InGaZnO4 quenched into the amorphous state at 3 K ps⁻¹, H atom (of a hydroxyl; nearest O at 0.997 and 1.70 Å; its O has Ga at 1.88 Å (which has 4 O), In at 2.18 Å (6 O)) at interstitial H (charge +1; as a hydroxyl; nearest metals Ga at 2.3 Å, In at 2.5 Å, In at 2.8 Å, In at 3.1 Å and Zn at 3.2 Å) by r2SCAN (remark: such values missed their lab check, which had only other elements; a learned potential made the glass) -> NQCC C_Q for ²H 0.201 MHz, η (EFG) 0.10